Relaxed structures from a DFT study of an N vacancy near the interface of pseudomorphic Al0.5Ga0.5N on GaN(0001)

They can include metastable forms and reference structures, such as a clean host or a free molecule. Learned potentials proposed many of the starting structures, and made any amorphous part.

A periodic cell (Al40Ga120N159, net moment 1 μB), relaxed in r2SCAN:
319
Lattice="12.7344 0 0 0 11.0283 0 0 0 25.6158" pbc="T T T"
N 0.008 1.847 0.737
N 6.364 1.848 0.735
N 9.55 1.846 0.69
N 3.182 1.858 0.677
N 1.578 4.614 0.666
N 4.788 4.616 0.711
N 7.959 4.605 0.682
N 11.144 4.607 0.728
N 3.185 7.368 0.722
N 6.369 7.369 0.68
N 9.553 7.365 0.729
N 12.73 7.369 0.68
N 1.595 10.133 0.737
N 4.772 10.129 0.69
N 7.962 10.124 0.732
N 11.14 10.122 0.687
Ga 11.141 0.928 1.349
Ga 0.005 3.69 1.349
Ga 3.178 3.705 1.298
Ga 6.373 3.69 1.349
Ga 9.546 3.683 1.341
Ga 1.584 6.447 1.33
Ga 7.953 6.441 1.338
Ga 4.783 6.454 1.342
Ga 6.362 9.203 1.34
Ga 12.729 9.203 1.341
Ga 1.611 0.945 1.369
Ga 4.758 0.938 1.352
Ga 7.961 0.935 1.36
Ga 11.148 6.448 1.351
Ga 3.189 9.206 1.351
Ga 9.556 9.205 1.354
N 3.182 3.756 3.236
N 4.743 0.949 3.327
N 7.952 0.934 3.318
N 11.151 0.931 3.312
N 1.63 0.953 3.341
N 0.001 3.682 3.304
N 6.369 3.683 3.303
N 9.549 3.682 3.299
N 7.955 6.441 3.298
N 11.145 6.442 3.306
N 1.583 6.458 3.287
N 4.783 6.46 3.294
N 0.001 9.209 3.299
N 3.185 9.202 3.302
N 6.362 9.209 3.298
N 9.552 9.201 3.309
Ga 9.552 1.846 3.944
Ga 1.583 4.623 3.915
Ga 4.784 4.623 3.912
Ga 7.959 4.601 3.936
Ga 11.143 4.599 3.933
Ga 3.182 7.362 3.927
Ga 6.37 7.37 3.936
Ga 9.549 7.358 3.934
Ga 12.733 7.369 3.936
Ga 1.599 10.124 3.938
Ga 4.767 10.125 3.939
Ga 7.956 10.119 3.937
Ga 11.144 10.119 3.941
Ga 0.019 1.845 3.955
Ga 6.348 1.846 3.953
Ga 3.191 1.961 3.983
N 0.077 1.808 5.915
N 6.287 1.81 5.913
N 9.55 1.825 5.901
N 1.583 4.593 5.871
N 4.786 4.6 5.869
N 7.954 4.578 5.893
N 11.146 4.576 5.891
N 3.182 7.336 5.884
N 6.369 7.348 5.892
N 9.549 7.344 5.893
N 12.731 7.341 5.892
N 1.589 10.073 5.889
N 4.77 10.081 5.889
N 7.955 10.105 5.894
N 11.143 10.104 5.897
Ga 3.188 3.613 6.392
Ga 7.93 0.912 6.53
Ga 11.168 0.911 6.531
Ga 0.011 3.656 6.524
Ga 6.354 3.658 6.522
Ga 9.55 3.666 6.528
Ga 1.593 6.424 6.523
Ga 4.773 6.427 6.523
Ga 7.956 6.421 6.524
Ga 11.141 6.418 6.524
Ga 3.18 9.165 6.528
Ga 6.369 9.184 6.53
Ga 9.548 9.185 6.528
Ga 12.728 9.178 6.531
Ga 1.713 0.866 6.573
Ga 4.643 0.876 6.564
N 3.182 3.63 8.4
N 1.581 0.897 8.528
N 4.777 0.901 8.518
N 7.955 0.908 8.486
N 11.141 0.908 8.484
N 6.367 3.662 8.479
N 9.549 3.666 8.483
N 12.73 3.661 8.481
N 1.592 6.415 8.477
N 4.771 6.416 8.479
N 7.957 6.422 8.48
N 11.139 6.42 8.483
N 3.18 9.171 8.488
N 6.364 9.176 8.485
N 9.548 9.18 8.486
N 12.732 9.174 8.486
Ga 3.18 1.821 9.126
Ga 6.366 1.827 9.121
Ga 9.549 1.827 9.113
Ga 12.726 1.827 9.124
Ga 1.603 4.568 9.084
Ga 4.761 4.567 9.086
Ga 7.957 4.585 9.114
Ga 11.141 4.583 9.117
Ga 0 7.334 9.115
Ga 3.18 7.333 9.118
Ga 6.365 7.336 9.114
Ga 9.547 7.341 9.117
Ga 1.588 10.083 9.134
Ga 4.773 10.087 9.128
Ga 7.954 10.097 9.121
Ga 11.142 10.098 9.119
N 1.598 4.58 11.05
N 3.183 1.832 11.079
N 6.364 1.828 11.08
N 9.55 1.829 11.07
N 12.727 1.828 11.083
N 4.764 4.578 11.055
N 7.958 4.587 11.07
N 11.139 4.584 11.076
N 0 7.34 11.07
N 3.179 7.338 11.076
N 6.366 7.341 11.07
N 9.546 7.341 11.076
N 1.587 10.092 11.088
N 4.774 10.096 11.08
N 7.953 10.098 11.079
N 11.143 10.1 11.074
Ga 1.589 0.909 11.705
Ga 4.772 0.908 11.715
Ga 7.958 0.911 11.706
Ga 11.137 0.909 11.717
Ga 0.003 3.669 11.699
Ga 3.179 3.666 11.715
Ga 6.362 3.669 11.698
Ga 9.546 3.665 11.713
Ga 1.588 6.415 11.707
Ga 4.774 6.418 11.696
Ga 7.955 6.422 11.714
Ga 11.141 6.424 11.704
Ga 3.183 9.176 11.712
Ga 6.364 9.177 11.718
Ga 9.55 9.181 11.705
Ga 12.729 9.176 11.719
N 1.621 0.931 13.659
N 4.742 0.894 13.682
N 7.989 0.931 13.659
N 11.109 0.895 13.684
N 0.032 3.69 13.655
N 3.151 3.653 13.681
N 6.395 3.69 13.654
N 9.518 3.652 13.68
N 1.559 6.406 13.677
N 4.806 6.443 13.652
N 7.926 6.409 13.681
N 11.172 6.445 13.657
N 3.214 9.2 13.663
N 6.335 9.165 13.683
N 9.58 9.203 13.659
N 12.7 9.165 13.684
Ga 0 1.834 14.274
Al 3.182 1.832 14.262
Ga 6.366 1.834 14.274
Al 9.549 1.833 14.264
Al 1.59 4.59 14.264
Ga 4.775 4.59 14.276
Al 7.957 4.589 14.261
Ga 11.143 4.59 14.273
Al -0.001 7.345 14.262
Ga 3.183 7.344 14.274
Al 6.365 7.345 14.262
Ga 9.55 7.347 14.275
Ga 1.591 10.104 14.276
Al 4.774 10.103 14.264
Ga 7.959 10.104 14.276
Al 11.141 10.103 14.265
N 3.149 1.817 16.158
N 9.516 1.817 16.159
N 0.028 1.854 16.233
N 6.396 1.854 16.233
N 1.558 4.574 16.159
N 4.804 4.61 16.234
N 7.924 4.574 16.157
N 11.171 4.61 16.233
N 6.332 7.33 16.158
N 12.701 7.33 16.158
N 3.212 7.366 16.233
N 9.579 7.367 16.234
N 1.62 10.124 16.235
N 4.742 10.088 16.16
N 7.987 10.124 16.235
N 11.108 10.088 16.16
Al 1.595 0.92 16.799
Ga 4.766 0.913 16.803
Al 7.962 0.92 16.799
Ga 11.133 0.913 16.804
Al 0.003 3.677 16.799
Ga 3.174 3.67 16.804
Al 6.37 3.677 16.799
Ga 9.541 3.67 16.803
Ga 1.583 6.427 16.804
Al 4.778 6.434 16.8
Ga 7.949 6.426 16.803
Al 11.146 6.434 16.799
Al 3.187 9.191 16.798
Ga 6.358 9.184 16.804
Al 9.554 9.191 16.8
Ga 12.725 9.184 16.804
N 1.626 0.941 18.693
N 7.993 0.941 18.694
N 0.034 3.698 18.693
N 6.402 3.698 18.693
N 4.81 6.456 18.694
N 11.176 6.455 18.693
N 3.218 9.213 18.692
N 9.585 9.213 18.695
N 4.742 0.903 18.763
N 11.109 0.902 18.764
N 3.151 3.66 18.764
N 9.518 3.659 18.763
N 1.558 6.417 18.764
N 7.926 6.417 18.763
N 6.334 9.174 18.763
N 12.701 9.174 18.764
Ga 0.006 1.844 19.334
Al 3.178 1.838 19.332
Ga 6.374 1.844 19.334
Al 9.545 1.838 19.334
Al 1.586 4.595 19.332
Ga 4.782 4.602 19.333
Al 7.954 4.595 19.333
Ga 11.149 4.602 19.334
Ga 3.19 7.36 19.333
Al 6.362 7.353 19.333
Ga 9.557 7.359 19.334
Al 12.728 7.353 19.333
Ga 1.598 10.116 19.334
Al 4.77 10.109 19.332
Ga 7.966 10.116 19.335
Al 11.137 10.109 19.334
N 3.148 1.823 21.225
N 9.515 1.823 21.227
N 1.555 4.581 21.225
N 7.924 4.58 21.225
N 6.332 7.339 21.225
N 12.697 7.339 21.225
N 4.739 10.095 21.225
N 11.107 10.095 21.227
N 0.03 1.862 21.295
N 6.399 1.861 21.295
N 4.807 4.62 21.295
N 11.173 4.619 21.295
N 3.214 7.379 21.294
N 9.582 7.377 21.296
N 1.623 10.134 21.295
N 7.99 10.134 21.297
Al 1.595 0.928 21.866
Ga 4.767 0.92 21.864
Al 7.963 0.928 21.868
Ga 11.133 0.92 21.868
Al 0.002 3.684 21.865
Ga 3.174 3.678 21.862
Al 6.373 3.684 21.864
Ga 9.541 3.677 21.866
Ga 1.582 6.436 21.861
Al 4.78 6.444 21.863
Ga 7.95 6.434 21.865
Al 11.146 6.442 21.866
Al 3.187 9.201 21.867
Ga 6.358 9.193 21.866
Al 9.555 9.2 21.868
Ga 12.725 9.193 21.866
N 4.741 0.91 23.823
N 11.109 0.91 23.828
N 1.628 0.951 23.76
N 7.995 0.95 23.764
N 0.033 3.704 23.759
N 3.149 3.669 23.821
N 6.406 3.704 23.758
N 9.517 3.664 23.826
N 1.556 6.427 23.819
N 7.925 6.423 23.824
N 4.812 6.468 23.756
N 11.178 6.463 23.761
N 3.219 9.225 23.763
N 6.332 9.183 23.826
N 9.587 9.221 23.763
N 12.7 9.183 23.827
Ga 0.007 1.849 24.397
Al 3.181 1.848 24.395
Ga 6.371 1.85 24.395
Al 9.548 1.845 24.405
Al 1.584 4.607 24.389
Ga 4.786 4.612 24.38
Al 7.957 4.603 24.399
Ga 11.147 4.607 24.392
Ga 3.188 7.367 24.387
Al 6.365 7.363 24.398
Ga 9.556 7.365 24.393
Al 12.73 7.363 24.398
Ga 1.597 10.127 24.397
Al 4.772 10.122 24.404
Ga 7.965 10.123 24.395
Al 11.139 10.119 24.404

A periodic cell (Al40Ga120N159, charge -2, net moment 1 μB), relaxed in r2SCAN:
319
Lattice="12.7344 0 0 0 11.0283 0 0 0 25.6158" pbc="T T T"
N 3.149 1.819 0.664
N 6.332 1.828 0.736
N 9.517 1.828 0.672
N 12.692 1.838 0.689
N 1.584 4.573 0.684
N 4.751 4.577 0.738
N 7.938 4.588 0.681
N 11.127 4.585 0.722
N 3.17 7.338 0.728
N 6.345 7.347 0.685
N 9.536 7.343 0.725
N 12.72 7.325 0.675
N 1.573 10.071 0.69
N 4.751 10.111 0.686
N 7.936 10.101 0.728
N 11.12 10.093 0.668
Ga 1.548 0.892 1.289
Ga 11.108 0.904 1.328
Ga 9.528 3.663 1.343
Ga 7.934 6.425 1.348
Ga 12.708 9.164 1.33
Ga 4.72 0.918 1.38
Ga 7.933 0.915 1.359
Ga 3.159 3.632 1.38
Ga 6.354 3.67 1.365
Ga 12.728 3.668 1.352
Ga 1.577 6.406 1.355
Ga 4.763 6.421 1.364
Ga 11.132 6.423 1.356
Ga 3.173 9.182 1.355
Ga 6.332 9.187 1.358
Ga 9.534 9.185 1.354
N 1.464 0.841 3.182
N 4.698 0.943 3.338
N 7.921 0.918 3.303
N 11.087 0.899 3.276
N 3.173 3.6 3.338
N -0.001 3.667 3.298
N 6.362 3.676 3.307
N 9.537 3.668 3.296
N 1.59 6.396 3.312
N 4.764 6.419 3.308
N 7.939 6.436 3.301
N 11.128 6.416 3.303
N 12.694 9.141 3.278
N 3.174 9.182 3.301
N 6.328 9.202 3.313
N 9.525 9.183 3.301
Ga 9.518 1.83 3.942
Ga 12.686 1.816 3.9
Ga 7.951 4.597 3.945
Ga 11.141 4.578 3.939
Ga 3.176 7.345 3.946
Ga 9.54 7.345 3.938
Ga 12.73 7.316 3.945
Ga 1.55 10.071 3.901
Ga 7.934 10.11 3.942
Ga 11.125 10.093 3.93
Ga 6.324 1.838 3.953
Ga 1.614 4.548 3.98
Ga 4.758 4.572 3.955
Ga 6.346 7.361 3.951
Ga 4.739 10.146 3.983
Ga 2.991 1.726 4.072
N 9.564 1.842 5.893
N 12.699 1.835 5.853
N 6.435 1.877 5.892
N 1.712 4.5 5.934
N 8.001 4.629 5.897
N 11.18 4.589 5.892
N 4.848 4.656 5.893
N 0.029 7.307 5.897
N 3.2 7.372 5.898
N 6.372 7.417 5.904
N 9.567 7.357 5.892
N 1.567 10.063 5.853
N 7.961 10.124 5.896
N 11.143 10.094 5.883
N 4.74 10.259 5.936
Ga 1.687 0.962 6.255
Ga 7.974 0.931 6.534
Ga 11.155 0.908 6.518
Ga 0.054 3.657 6.516
Ga 6.412 3.707 6.53
Ga 9.582 3.681 6.525
Ga 1.644 6.38 6.528
Ga 11.158 6.423 6.528
Ga 4.793 6.465 6.535
Ga 7.962 6.467 6.529
Ga 0.005 9.166 6.517
Ga 3.187 9.232 6.519
Ga 9.548 9.194 6.526
Ga 6.334 9.273 6.534
Ga 4.721 1.208 6.608
Ga 3.411 3.503 6.606
N 1.655 0.952 8.353
N 7.987 0.933 8.497
N 11.169 0.923 8.476
N 0.024 3.686 8.479
N 6.395 3.694 8.499
N 9.574 3.685 8.484
N 1.61 6.442 8.485
N 7.975 6.449 8.488
N 11.159 6.44 8.489
N 4.796 6.454 8.498
N 0.016 9.2 8.474
N 3.202 9.202 8.482
N 6.382 9.208 8.492
N 9.563 9.2 8.487
N 4.821 0.926 8.571
N 3.212 3.715 8.569
Ga 0.056 1.834 9.059
Ga 9.583 1.847 9.114
Ga 3.209 1.855 9.117
Ga 6.401 1.857 9.145
Ga 1.612 4.609 9.121
Ga 4.806 4.62 9.144
Ga 7.985 4.61 9.118
Ga 11.168 4.597 9.113
Ga 0.022 7.364 9.107
Ga 3.196 7.368 9.116
Ga 6.386 7.373 9.117
Ga 9.568 7.361 9.118
Ga 4.792 10.122 9.123
Ga 7.972 10.123 9.122
Ga 11.162 10.117 9.107
Ga 1.613 10.154 9.059
N 0.022 1.84 11.047
N 1.602 10.127 11.047
N 3.195 1.846 11.089
N 9.573 1.848 11.076
N 6.389 1.852 11.107
N 1.602 4.609 11.088
N 4.797 4.61 11.107
N 7.981 4.608 11.081
N 11.156 4.6 11.079
N 0.016 7.364 11.071
N 3.192 7.361 11.083
N 6.385 7.365 11.081
N 9.563 7.359 11.083
N 4.79 10.113 11.091
N 7.97 10.117 11.087
N 11.157 10.118 11.07
Ga 1.606 0.927 11.698
Ga 4.787 0.926 11.709
Ga 7.982 0.928 11.71
Ga 11.166 0.928 11.698
Ga 0.017 3.676 11.693
Ga 3.194 3.685 11.709
Ga 6.389 3.691 11.718
Ga 9.566 3.683 11.713
Ga 1.6 6.442 11.714
Ga 7.971 6.442 11.716
Ga 11.16 6.441 11.698
Ga 4.79 6.451 11.71
Ga 0.017 9.203 11.696
Ga 3.189 9.204 11.694
Ga 6.378 9.198 11.72
Ga 9.567 9.2 11.702
N 1.631 0.942 13.661
N 4.754 0.907 13.69
N 8.004 0.942 13.669
N 11.123 0.907 13.679
N 0.04 3.695 13.658
N 3.162 3.665 13.689
N 6.411 3.702 13.676
N 9.529 3.663 13.689
N 1.568 6.422 13.69
N 7.937 6.421 13.692
N 4.816 6.461 13.67
N 11.184 6.456 13.661
N 3.22 9.216 13.659
N 6.346 9.178 13.694
N 9.593 9.214 13.663
N 12.713 9.178 13.678
Ga 0.01 1.842 14.271
Al 3.192 1.843 14.258
Ga 6.378 1.843 14.273
Al 9.563 1.843 14.261
Al 1.599 4.599 14.257
Ga 4.784 4.603 14.273
Al 7.97 4.601 14.267
Ga 11.155 4.6 14.269
Al 0.008 7.359 14.258
Ga 3.191 7.361 14.272
Al 6.376 7.358 14.266
Ga 9.562 7.358 14.272
Ga 1.599 10.116 14.271
Al 4.781 10.115 14.259
Ga 7.97 10.114 14.275
Al 11.153 10.115 14.255
N 3.152 1.821 16.16
N 9.522 1.821 16.161
N 0.032 1.857 16.237
N 6.4 1.857 16.239
N 1.56 4.578 16.159
N 4.808 4.615 16.239
N 7.93 4.579 16.165
N 11.176 4.614 16.236
N 6.337 7.335 16.165
N 12.703 7.336 16.158
N 3.216 7.372 16.238
N 9.584 7.372 16.237
N 1.623 10.128 16.237
N 4.744 10.091 16.161
N 7.992 10.128 16.239
N 11.112 10.092 16.157
Al 1.598 0.923 16.795
Ga 4.769 0.916 16.798
Al 7.966 0.923 16.796
Ga 11.137 0.915 16.799
Al 0.006 3.68 16.794
Ga 3.177 3.673 16.798
Al 6.373 3.68 16.796
Ga 9.546 3.673 16.801
Ga 1.585 6.43 16.797
Al 4.781 6.437 16.797
Ga 7.954 6.431 16.803
Al 11.149 6.437 16.794
Al 3.189 9.194 16.796
Ga 6.361 9.188 16.801
Al 9.557 9.194 16.795
Ga 12.728 9.187 16.799
N 1.624 0.938 18.691
N 7.99 0.938 18.692
N 0.032 3.695 18.691
N 6.399 3.695 18.693
N 4.808 6.452 18.693
N 11.174 6.452 18.691
N 3.216 9.209 18.692
N 9.582 9.209 18.691
N 4.74 0.899 18.762
N 11.106 0.898 18.763
N 3.148 3.656 18.762
N 9.515 3.656 18.764
N 1.556 6.413 18.761
N 7.923 6.413 18.766
N 6.332 9.17 18.764
N 12.698 9.169 18.762
Ga 0.003 1.841 19.328
Al 3.175 1.833 19.328
Ga 6.37 1.841 19.33
Al 9.541 1.833 19.33
Al 1.584 4.59 19.327
Ga 4.779 4.598 19.331
Al 7.95 4.59 19.332
Ga 11.146 4.598 19.329
Al 6.358 7.348 19.332
Al 12.726 7.346 19.328
Ga 3.188 7.354 19.33
Ga 9.555 7.355 19.331
Ga 1.596 10.111 19.329
Al 4.767 10.105 19.329
Ga 7.962 10.112 19.331
Al 11.133 10.104 19.328
N 3.138 1.812 21.219
N 9.501 1.813 21.22
N 1.548 4.569 21.217
N 7.912 4.569 21.224
N 6.321 7.327 21.224
N 12.69 7.323 21.219
N 4.731 10.084 21.219
N 11.095 10.082 21.218
N 0.02 1.852 21.289
N 6.388 1.852 21.292
N 4.798 4.608 21.293
N 11.164 4.608 21.29
N 3.207 7.363 21.291
N 9.572 7.365 21.292
N 1.614 10.12 21.29
N 7.979 10.123 21.293
Al 1.585 0.915 21.859
Ga 4.756 0.908 21.863
Al 7.949 0.917 21.866
Ga 11.12 0.907 21.857
Ga 3.165 3.666 21.863
Al 6.36 3.673 21.869
Ga 9.531 3.666 21.864
Al 12.73 3.676 21.86
Ga 1.574 6.42 21.864
Al 4.771 6.428 21.869
Ga 7.939 6.423 21.867
Al 11.137 6.43 21.864
Al 3.181 9.185 21.861
Ga 6.346 9.18 21.867
Al 9.543 9.187 21.864
Ga 12.713 9.176 21.857
N 1.609 0.929 23.749
N 0.024 3.695 23.748
N 4.724 0.89 23.815
N 7.972 0.932 23.758
N 11.084 0.888 23.809
N 3.135 3.647 23.815
N 9.5 3.649 23.818
N 6.386 3.688 23.762
N 1.546 6.401 23.819
N 4.798 6.442 23.762
N 7.908 6.406 23.822
N 11.163 6.445 23.754
N 3.212 9.199 23.75
N 6.315 9.163 23.823
N 9.567 9.202 23.755
N 12.68 9.155 23.809
Al 3.163 1.827 24.395
Ga 6.348 1.831 24.405
Al 9.526 1.828 24.398
Ga 12.714 1.837 24.372
Al 1.579 4.581 24.406
Ga 4.762 4.586 24.407
Al 7.939 4.585 24.404
Ga 11.134 4.589 24.393
Ga 3.176 7.345 24.399
Al 6.347 7.344 24.408
Ga 9.541 7.347 24.395
Al 12.718 7.335 24.399
Ga 1.582 10.091 24.373
Al 4.755 10.104 24.407
Ga 7.945 10.104 24.398
Al 11.122 10.097 24.393

A periodic cell (Al40Ga120N159, charge -4, net moment 1 μB), relaxed in r2SCAN:
319
Lattice="12.7344 0 0 0 11.0283 0 0 0 25.6158" pbc="T T T"
N 4.787 10.081 0.643
N 0.031 1.836 0.73
N 3.207 1.834 0.653
N 6.403 1.845 0.688
N 9.572 1.835 0.674
N 1.597 4.593 0.667
N 4.79 4.592 0.709
N 7.97 4.59 0.673
N 11.156 4.597 0.724
N 3.197 7.348 0.719
N 6.375 7.338 0.671
N 0.011 7.358 0.679
N 9.564 7.352 0.724
N 1.612 10.122 0.727
N 7.975 10.106 0.715
N 11.158 10.109 0.679
Ga 4.804 0.9 1.295
Ga 3.191 3.662 1.348
Ga 9.556 3.67 1.349
Ga 1.598 6.425 1.348
Ga 7.963 6.423 1.347
Ga 6.374 9.177 1.337
Ga 1.644 0.937 1.399
Ga 7.98 0.921 1.354
Ga 11.164 0.918 1.354
Ga 0.02 3.677 1.365
Ga 6.378 3.674 1.356
Ga 4.787 6.423 1.367
Ga 11.163 6.438 1.363
Ga 0.018 9.197 1.359
Ga 3.201 9.191 1.358
Ga 9.572 9.194 1.359
N 4.871 0.857 3.186
N 7.996 0.912 3.295
N 11.171 0.922 3.299
N 1.662 0.952 3.338
N 0.004 3.679 3.301
N 3.182 3.675 3.269
N 6.367 3.668 3.297
N 9.555 3.672 3.297
N 1.593 6.439 3.29
N 4.779 6.419 3.311
N 7.968 6.417 3.295
N 11.157 6.439 3.308
N 0.025 9.209 3.306
N 3.192 9.189 3.296
N 6.396 9.155 3.279
N 9.572 9.188 3.304
Ga 6.376 1.815 3.93
Ga 9.574 1.832 3.95
Ga 1.606 4.59 3.947
Ga 7.952 4.578 3.947
Ga 11.15 4.594 3.947
Ga 6.37 7.33 3.95
Ga 9.555 7.347 3.942
Ga 3.185 7.354 3.946
Ga 4.803 10.094 3.918
Ga 7.968 10.1 3.935
Ga 11.162 10.117 3.95
Ga 0.048 1.839 3.967
Ga 4.746 4.562 3.968
Ga 0.016 7.369 3.953
Ga 1.625 10.154 3.979
Ga 3.347 1.816 4.117
N 6.353 1.811 5.879
N 9.533 1.831 5.899
N 12.702 1.849 5.902
N 4.674 4.525 5.918
N 7.921 4.574 5.897
N 11.104 4.609 5.898
N 1.501 4.681 5.879
N 6.352 7.303 5.899
N 9.534 7.349 5.895
N 3.166 7.364 5.898
N 12.715 7.409 5.903
N 4.81 10.023 5.857
N 7.959 10.092 5.888
N 11.133 10.12 5.9
N 1.608 10.205 5.923
Ga 4.577 0.92 6.323
Ga 7.925 0.909 6.523
Ga 11.142 0.931 6.532
Ga 2.961 3.475 6.514
Ga 6.298 3.64 6.516
Ga 9.522 3.669 6.526
Ga 12.711 3.683 6.523
Ga 4.73 6.381 6.525
Ga 7.944 6.409 6.528
Ga 11.139 6.449 6.526
Ga 1.569 6.468 6.531
Ga 3.178 9.225 6.518
Ga 6.368 9.157 6.521
Ga 9.55 9.19 6.528
Ga 0.026 9.259 6.532
Ga 1.756 1.163 6.614
N 4.749 0.932 8.438
N 7.943 0.917 8.487
N 11.12 0.925 8.496
N 3.166 3.7 8.537
N 6.349 3.677 8.486
N 9.533 3.678 8.488
N 12.712 3.685 8.498
N 1.575 6.448 8.495
N 4.763 6.437 8.49
N 7.948 6.431 8.489
N 11.129 6.439 8.491
N 3.171 9.194 8.49
N 6.36 9.188 8.483
N 9.542 9.192 8.492
N 12.721 9.198 8.495
N 1.548 0.912 8.605
Ga 3.171 1.846 9.107
Ga 6.325 1.827 9.083
Ga 9.529 1.839 9.112
Ga 12.708 1.846 9.139
Ga 1.579 4.604 9.12
Ga 4.752 4.595 9.111
Ga 7.936 4.59 9.109
Ga 11.125 4.599 9.116
Ga 3.173 7.36 9.113
Ga 6.352 7.354 9.108
Ga 9.536 7.354 9.116
Ga 12.722 7.364 9.115
Ga 1.58 10.111 9.13
Ga 4.762 10.14 9.079
Ga 7.943 10.111 9.112
Ga 11.135 10.118 9.118
N 3.179 1.844 11.096
N 6.352 1.839 11.073
N 9.537 1.843 11.08
N 12.707 1.849 11.113
N 1.574 4.605 11.094
N 4.768 4.6 11.093
N 7.949 4.599 11.078
N 11.123 4.6 11.088
N 3.172 7.353 11.087
N 6.359 7.357 11.076
N 9.536 7.355 11.085
N 12.722 7.358 11.083
N 1.579 10.099 11.107
N 4.768 10.115 11.066
N 7.946 10.11 11.083
N 11.133 10.115 11.085
Ga 1.583 0.924 11.69
Ga 4.763 0.92 11.704
Ga 7.943 0.925 11.695
Ga 11.123 0.923 11.72
Ga 3.171 3.68 11.704
Ga 6.356 3.675 11.696
Ga 9.534 3.678 11.711
Ga 12.72 3.687 11.712
Ga 1.579 6.439 11.714
Ga 4.768 6.436 11.7
Ga 7.944 6.434 11.709
Ga 11.132 6.438 11.703
Ga 3.182 9.194 11.7
Ga 6.351 9.194 11.703
Ga 9.541 9.195 11.702
Ga 12.721 9.191 11.72
N 1.617 0.94 13.666
N 4.74 0.901 13.692
N 7.985 0.939 13.664
N 11.101 0.902 13.699
N 0.024 3.701 13.677
N 3.146 3.663 13.693
N 6.395 3.695 13.666
N 9.513 3.66 13.692
N 1.554 6.421 13.695
N 7.921 6.417 13.69
N 4.803 6.456 13.668
N 11.169 6.455 13.668
N 3.214 9.211 13.669
N 6.33 9.174 13.688
N 9.577 9.21 13.667
N 12.694 9.174 13.699
Al 3.178 1.841 14.253
Ga 6.363 1.84 14.269
Al 9.543 1.84 14.261
Ga 12.731 1.841 14.269
Al 1.587 4.599 14.26
Ga 4.772 4.598 14.267
Al 7.952 4.596 14.259
Ga 11.137 4.599 14.274
Ga 3.181 7.357 14.271
Al 6.362 7.355 14.258
Ga 9.546 7.355 14.271
Al 12.728 7.355 14.264
Ga 1.59 10.114 14.267
Al 4.772 10.112 14.259
Ga 7.954 10.113 14.268
Al 11.136 10.111 14.264
N 3.148 1.82 16.158
N 9.514 1.821 16.163
N 0.028 1.857 16.24
N 6.396 1.857 16.24
N 1.556 4.578 16.163
N 4.804 4.614 16.238
N 7.923 4.578 16.161
N 11.169 4.615 16.243
N 6.332 7.335 16.16
N 12.698 7.334 16.165
N 3.212 7.371 16.241
N 9.579 7.371 16.241
N 1.62 10.128 16.239
N 4.741 10.091 16.162
N 7.988 10.128 16.239
N 11.106 10.091 16.164
Al 1.595 0.923 16.791
Ga 4.765 0.916 16.795
Al 7.962 0.923 16.794
Ga 11.133 0.916 16.798
Al 0.003 3.68 16.794
Ga 3.174 3.672 16.795
Al 6.37 3.68 16.792
Ga 9.54 3.673 16.799
Ga 1.582 6.43 16.798
Al 4.779 6.437 16.792
Ga 7.949 6.43 16.797
Al 11.145 6.438 16.797
Al 3.187 9.194 16.793
Ga 6.358 9.187 16.797
Al 9.554 9.194 16.795
Ga 12.725 9.187 16.798
N 1.631 0.941 18.688
N 7.999 0.94 18.69
N 0.038 3.698 18.69
N 6.407 3.698 18.689
N 4.814 6.455 18.688
N 11.181 6.455 18.693
N 3.222 9.212 18.689
N 9.591 9.211 18.691
N 4.746 0.9 18.761
N 11.113 0.9 18.763
N 3.153 3.658 18.761
N 9.522 3.658 18.763
N 1.561 6.415 18.763
N 7.93 6.415 18.762
N 6.338 9.171 18.762
N 12.705 9.172 18.763
Ga 0.012 1.843 19.327
Al 3.182 1.836 19.325
Ga 6.379 1.843 19.325
Al 9.551 1.836 19.328
Al 1.59 4.593 19.327
Ga 4.786 4.601 19.324
Al 7.959 4.593 19.327
Ga 11.154 4.601 19.33
Al 6.366 7.349 19.326
Ga 3.195 7.357 19.326
Ga 9.562 7.357 19.33
Al 12.733 7.351 19.33
Ga 1.603 10.115 19.326
Al 4.774 10.106 19.326
Ga 7.971 10.114 19.327
Al 11.142 10.107 19.329
N 3.154 1.817 21.214
N 9.525 1.818 21.217
N 1.561 4.574 21.217
N 7.932 4.575 21.215
N 6.338 7.329 21.215
N 12.704 7.332 21.22
N 4.746 10.086 21.215
N 11.114 10.089 21.22
N 0.039 1.857 21.288
N 6.409 1.856 21.286
N 4.814 4.614 21.284
N 11.182 4.614 21.291
N 3.221 7.369 21.286
N 9.59 7.37 21.291
N 1.63 10.128 21.286
N 8 10.126 21.287
Al 1.604 0.921 21.86
Ga 4.774 0.913 21.856
Al 7.975 0.92 21.858
Ga 11.143 0.914 21.866
Al 0.012 3.678 21.865
Ga 3.181 3.671 21.858
Al 6.38 3.681 21.856
Ga 9.549 3.67 21.864
Ga 1.589 6.428 21.863
Al 4.787 6.436 21.86
Ga 7.957 6.427 21.863
Al 11.156 6.436 21.867
Ga -0.001 9.186 21.866
Al 3.193 9.191 21.859
Ga 6.367 9.182 21.857
Al 9.565 9.193 21.865
N 1.641 0.939 23.745
N 8.016 0.937 23.744
N 6.417 3.701 23.74
N 4.821 6.454 23.746
N 3.226 9.208 23.744
N 4.756 0.895 23.805
N 11.124 0.898 23.819
N 0.046 3.694 23.752
N 3.159 3.656 23.808
N 9.528 3.654 23.816
N 1.566 6.413 23.815
N 7.936 6.411 23.815
N 11.191 6.454 23.755
N 6.348 9.164 23.807
N 9.602 9.21 23.753
N 12.713 9.171 23.819
Ga 0.025 1.839 24.406
Al 3.193 1.835 24.392
Ga 6.393 1.844 24.376
Al 9.564 1.834 24.403
Al 1.598 4.592 24.401
Ga 4.792 4.597 24.39
Al 7.966 4.59 24.401
Ga 11.161 4.597 24.399
Al 6.373 7.345 24.4
Al 0.009 7.352 24.406
Ga 3.2 7.354 24.396
Ga 9.568 7.354 24.398
Ga 1.611 10.118 24.403
Al 4.783 10.097 24.384
Ga 7.977 10.111 24.392
Al 11.154 10.107 24.407
